| Formula | Symmetry | System | Theory | Remark | Result |
|---|---|---|---|---|---|
| amorphous SiO2 film surface with an areal OH density of 4.1/nm² | - | HfI4 adsorbed on a full inhibitor layer of acetic acid (bound by AcOH + OH* → C2H3O2* + H2O; 3.4 per nm²), 1.45 nm² cell | HSE06-D3(BJ)//r²SCAN+rVV10 | not checked against measurements; one patch of a glass that a learned potential made; the slab has a lower form | molecular adsorption energy (negative if bound) -1.72 eV |
| AlN(10-10) surface with each top-layer Al capped by one NH2 and each top-layer N by one H | - | band of the symmetric N-H stretch of weakly hydrogen-bonded NH2 bonded to Al (4 modes per cell) at the reacting site after the step N-H* + MoO2Cl2 → N-MoO2Cl* + HCl, 0.9 nm² cell | PBEsol | the product may have lower forms | average interatomic distance in the bonds that stretch 1.029 Å |
| Rh | Fm-3m | under a constant hydrostatic pressure of 8 GPa, in tension along [111], other stresses relaxed, stress and strain counted from the hydrostatic state | r2SCAN | run without spin, though a magnetic state lies lower at the highest stress | interatomic distance for the most elongated Rh–Rh neighbor pair under 0% tensile strain 2.663 Å; interatomic distance for the most elongated Rh–Rh neighbor pair under 1% tensile strain 2.679 Å; interatomic distance for the most elongated Rh–Rh neighbor pair under 2.5% tensile strain 2.704 Å; interatomic distance for the most elongated Rh–Rh neighbor pair under 5% tensile strain 2.745 Å; interatomic distance for the most elongated Rh–Rh neighbor pair under 7.5% tensile strain 2.787 Å |
| a-SiOₓ (x = 1.75, Si40O70 model) | - | reaction Si-Si + H2O → Si-OH + H-Si of one molecule with one Si-Si bond, lowest found in a search over such bonds | r²SCAN+rVV10 | this method missed its lab check on reaction energies; the glass is a bond-switching model | energy of the product minus that of the free molecule plus the empty glass -0.73 eV |
| complex between the products NbF4 and HF of the gas-phase NbF5 + H abstraction reaction | - | doublet | ωB97M-V//ωB97X-D3(BJ) | not checked against measurements | enthalpy relative to the separated reactants at 298 K -91.9 kJ/mol |
| H atom adsorbed on an otherwise clean α-Al2O3(0001) slab | - | coverage 0.73 per nm² | r²SCAN+rVV10 | - | shortest adsorbate–surface H–O distance 0.97 Å |
| freestanding HfO2 membrane with (011) faces and 8 cation layers, derived from the monoclinic P21/c polymorph | - | with 1 HCl taken up on each face per 37 Å² cell | PBEsol on r²SCAN+rVV10 geometries | not checked against measurements | surface energy σ (mean of both faces, relative to the crystal and free HCl at 0 K) 0.50 J/m²; formation energy relative to monoclinic P21/c bulk and gas-phase HCl at 0 K 146.1 meV per cation; ΔE_ads per HCl vs. the bare slab (exothermic if negative) -2.633 eV |
| underdense amorphous InGaZnO4 of density 4.75 g/cm³ | - | O atom (bonded to 1 In, 1 Ga and 2 Zn at 1.89 to 2.13 Å), defect-free, quenched sample 1 | LAK on r²SCAN geometries | such values missed their lab check; a learned potential made the glass | ¹⁷O C_Q 3.07 MHz |